DFT results

We ran PBEsol on the Sr-Pd-Zn compound SrPd<sub>2</sub>Zn<sub>2</sub> (#139) (compare: mixture) and found that its volume calculated with the PBEsol functional is 19.43 Å^3/atom and its E<sub>f</sub> (PBEsol) is -0.501 eV atom⁻¹.
When chlorocyanogen (#59) is calculated with optB86b-vdW, the calculated density is 1.74 g cm⁻³ and the energy relative to the most stable decomposition products is 451 meV atom⁻¹.
We ran r2SCAN, of the electrons alone, at long wavelengths on anti-K2NiF4-type K<sub>4</sub>OBr<sub>2</sub> and found that its birefringence is 0.015 and its refractive index (RI) is 1.600.
We ran HSE06 on K<sub>2</sub>Mn<sub>2</sub>SbP (#99) and found that its calculated minimum vertical gap between the valence and conduction bands is 1.47 eV.